First-principles data

When the band of the torsion of OH bonded to Si (one mode per cell) at the reacting site before the step O-MoCl4* + N2H4 → O-MoCl3(NHNH2)* + HCl (earlier: MoCl5 binds at O-H and loses Cl as HCl) on α-cristobalite SiO$_2$(101) surface with 4.9 single silanol groups per nm² (1.6 nm² cell) is calculated with rev-vdW-DF2 (remark: such values missed their lab check in r2SCAN+rVV10), the harmonic frequency is 486 1/cm.